Calculated properties

When Pd at the Σ13 (510)[001] symmetric tilt grain boundary in bcc Mo (substituting on the most open Mo site, one solute atom per 0.76 nm²) is calculated with r²SCAN (remark: this method missed its lab check), the E_seg relative to a substitutional site in bulk Mo (negative if bound) is -0.97 eV.